First-principles data

Q: What does DFT-LDA give for ZrTi₂AlB (P4/mmm, No. 123)?
A: The volume is 16.2 Å³/atom.

Task: estimate the PET-MAD-S 1.6 (machine-learned potential) result for ZrNbAlGa₃ (R3m, No. 160).
Answer: volume 16.1 Å³/atom

Q: What does r2SCAN+rVV10 give for Sc₂ZrCo₃ (P4/mmm, No. 123)?
A: The volume is 15.7 Å³/atom.

Q: What does PET-OMat-S+D3(BJ) (machine-learned potential) give for Cd7Se5Te2 (R3m)?
A: The volume is 30.3 Å³/atom.